According to HSE06, Au1 S2 Y1 [R-3m] has an atomic volume of 26.8 Å^3/atom.
At the LDA level, RbSiH3 [P21/m] shows a polycrystalline shear wave velocity of 1.911 km/s and an elastic Debye temperature θ_D of 252.3 K.
According to mBEEF, La6Al2CO [Fm-3m] has an average DOS within approximately ±0.4 eV of the Fermi level of 0.522 states/eV per atom.
According to r2SCAN, In1 Pt5 [P-62m] (under biaxial strain of +1.6% in the (0001) plane, other dimensions fixed) has an average DOS within approximately ±0.2 eV of the Fermi level of 1.063 states/eV per atom, a strain energy per atom of 11.91 meV atom⁻¹ and a direction-averaged in-plane stress σ_ip (positive for tension) of 6.989 GPa.
At the MACE-MPA-0 (machine-learned potential) level, Ag1 O1 Se1 Y1 [P4/nmm] shows a G_H of 23.68 GPa, a Hill Young's modulus E_H of 63.10 GPa, a second-order elastic constant C11 of 123.7 GPa, a second-order elastic constant C12 of 48.64 GPa, a second-order elastic constant C13 of 38.78 GPa and a second-order elastic constant C33 of 80.30 GPa.
According to PET-OMat-S (machine-learned potential), Hf1 O8 Si2 Sn1 [I-4m2] has a lowest zone-center optical phonon frequency (negative if imaginary) of 143.1 1/cm, a directionally averaged lattice thermal conductivity κ_L at room temperature of 9.999 W m-1 K-1, a κ_ph(300 K) perpendicular to the c axis of 9.624 W m-1 K-1, a κ_L along the c axis at room temperature of 10.75 W m-1 K-1 and an average lattice thermal conductivity of the isotopically pure crystal at room temperature of 10.07 W m-1 K-1.
According to rev-vdW-DF2, S3 Sn2 Te1 [P-3m1] ((0001) in-plane biaxial strain of +1%) has a strain energy per atom of 1.580 meV atom⁻¹ and a direction-averaged in-plane stress σ_ip (positive for tension) of 0.957 GPa.
At the r2SCAN+rVV10 level, I1 N1 Zr1 [P4/nmm] shows an E_form of -1.74 eV per atom.
According to HSE06, Mg2ZnN2 [I4/mmm] has a calculated E_g^dir of 1.402 eV.
According to PET-OMat-S (machine-learned potential), Fe1 Mn2 Zn1 [F-43m] has a lowest zone-center optical phonon frequency (negative if imaginary) of 198.9 1/cm.
According to rev-vdW-DF2, Al1 S3 Si1 [P-31m] has a directionally averaged hole effective mass (harmonic mean) of 1.215 m_0.
At the PET-OMat-S (machine-learned potential) level, Ge1 Ir1 La1 [P-6m2] shows an atomic volume of 22.7 Å^3/atom.
According to LDA, Au1 Cl1 Cs2 [P4/mmm] has a directionally averaged hole effective mass (harmonic mean) of 0.432 m_0.
At the r2SCAN level, Cd5ZnS4Se2 [P3m1] (remark: doubtful) shows a κ_L along the c axis at room temperature of 3.676 W m-1 K-1.
According to r2SCAN, Au2 B1 [P63/mmc] (remark: without LO-TO splitting) has a highest-frequency Γ mode without LO–TO splitting of 386 1/cm.
According to vdW-DF2, Br1 Cl3 Cs1 Mg1 Rb1 [I4mm] has a calculated bandgap of 4.08 eV.
According to r2SCAN, Pd2 Ta1 V1 [P4mm] (remark: without LO-TO splitting) has a highest-frequency Γ mode without LO–TO splitting of 260 1/cm.
According to PBEsol, Co1 Fe1 Ge2 Sc1 [F222] has an average DOS within approximately ±0.4 eV of the Fermi level of 0.789 states/eV per atom.
According to SevenNet-l3i5 (machine-learned potential), WPt2Cu [Cmmm] (remark: doubtful: it relaxed to a cell whose proportions differ from the given one's by over 8%) has an atomic volume of 14.8 Å^3/atom.
According to PET-OMat-S (machine-learned potential), HfNb2Mn3 [P4/mmm] has a K_0 of 186 GPa.
According to r2SCAN, Ge1 Si5 Sn4 [R3m] (external pressure of 2 GPa) (remark: without LO-TO splitting) has a highest-frequency Γ mode without LO–TO splitting of 472 1/cm.
At the PBEsol level, MoTi5C4Si2 [P3m1] shows a room-temperature resistivity of 23.5 μΩ·cm.
According to r2SCAN, Ge1 Mg4 Mn4 Si3 [I4mm] (remark: not the ground state; doubtful: the cells may be in different spin or electronic states, so their differences needn't come from the stated change; without LO-TO splitting) has a highest-frequency Γ mode without LO–TO splitting of 356 1/cm.
At the r2SCAN-L level, N1 Sc1 Zr1 [P3m1] shows an E_form of -1.31 eV per atom.